First-principles data

Within hybrid DFT (HSE06), Nb<sub>i</sub> in diamond cubic silicon (charge +2, spin 3/2, about Td symmetry, nucleus: Si with 4 Si at 2.34 to 2.44 Å and 1 Nb at 2.49 Å, 2.49 Å from the atom with the most spin, mean of 4 alike) (remark: sensitive to the k-mesh) is found to have a net spin on the atom (in its Voronoi cell) of 0.065 electrons, a net s spin on the atom (in its PAW sphere) of -0.005 electrons, a net p spin on the atom (in its PAW sphere) of -0.008 electrons and a net d spin on the atom (in its PAW sphere) of 0.018 electrons.
Within hybrid DFT (HSE06), the C<sub>O</sub>-P<sub>Si</sub> associate in low quartz (silica) (charge 0, spin 1/2, about C1 symmetry, nucleus: Si with 3 O at 1.62 to 1.63 Å and 1 C at 1.77 Å, 1.77 Å from the atom with the most spin) is found to have a net spin on the atom (in its Voronoi cell) of 0.022 electrons, a net s spin on the atom (in its PAW sphere) of -0.005 electrons, a net p spin on the atom (in its PAW sphere) of -0.003 electrons and a net d spin on the atom (in its PAW sphere) of 0.010 electrons.
Within hybrid DFT (HSE06), the O<sub>N</sub>-O<sub>i</sub> associate in β-silicon nitride in P6<sub>3</sub>/m (charge 0, spin 1/2, on the N site with 3 Si at a mean 1.73 Å, about Cs symmetry, nucleus: Si with 1 O at 1.64 Å and 3 N at 1.71 to 1.73 Å, part of the defect, 1.64 Å from the atom with the most spin) is found to have a net spin on the atom (in its Voronoi cell) of -0.010 electrons, a net s spin on the atom (in its PAW sphere) of -0.002 electrons, a net p spin on the atom (in its PAW sphere) of -0.008 electrons and a net d spin on the atom (in its PAW sphere) of 0.001 electrons.
Within hybrid DFT (HSE06), Zn<sub>Si</sub> in 4H-silicon carbide (4H polytype, charge 0, spin 1, on the hexagonal site of Si, about Cs symmetry, nucleus: Si with 4 C at 1.87 to 1.90 Å, 3.71 Å from the atom with the most spin, mean of 2 alike) is found to have a net spin on the atom (in its Voronoi cell) of 0.009 electrons, a net s spin on the atom (in its PAW sphere) of -0.003 electrons and a net d spin on the atom (in its PAW sphere) of 0.010 electrons.
Within r2SCAN on HSE06 geometries, the N<sub>O</sub>-V<sub>O</sub> associate in monoclinic hafnium oxide in P2<sub>1</sub>/c (charge 0, spin 1/2, on the O site with 4 Hf at a mean 2.20 Å and the O site with 3 Hf at a mean 2.08 Å, about C1 symmetry, nucleus: Hf with 6 O at 2.06 to 2.25 Å and 1 N at 2.19 Å, 6.16 Å from the atom with the most spin) is found to have a net spin on the atom (in its Voronoi cell) of 0.009 electrons.
Within r2SCAN on HSE06 geometries, the V<sub>Si</sub>-H<sub>i</sub> associate in zinc-blende SiGe (an ordered alloy, charge -1, spin 1, about C3v symmetry, nucleus: Ge with 4 Si at 2.40 Å, 4.06 Å from the atom with the most spin, mean of 3 alike) is found to have a net spin on the atom (in its Voronoi cell) of 0.025 electrons.
Ru<sub>In</sub> in bixbyite indium oxide in Ia-3 (charge +2, spin 3/2, on the In site with 6 O at a mean 2.18 Å, about S6 symmetry, nucleus: In with 6 O at 2.10 to 2.33 Å, 3.36 Å from the atom with the most spin, mean of 6 alike) was studied in hybrid DFT (HSE06), where its net spin on the atom (in its Voronoi cell) equals 0.008 electrons, its net s spin on the atom (in its PAW sphere) equals 0.003 electrons, its net p spin on the atom (in its PAW sphere) equals 0.005 electrons and its net d spin on the atom (in its PAW sphere) equals 0.002 electrons.
The N<sub>O</sub>-V<sub>O</sub> associate in HZO in Pc (polar orthorhombic phase, Hf and Zr in alternate (001) planes, charge 0, spin 1/2, on the O site with 1 Hf and 2 Zr at a mean 2.11 Å and the O site with 2 Hf and 2 Zr at a mean 2.19 Å, about C1 symmetry, nucleus: Hf with 5 O at 2.08 to 2.19 Å and 1 N at 2.13 Å, 3.93 Å from the atom with the most spin) was studied in DD-PBE0 on HSE06 geometries, where its net spin on the atom (in its Voronoi cell) equals 0.157 electrons.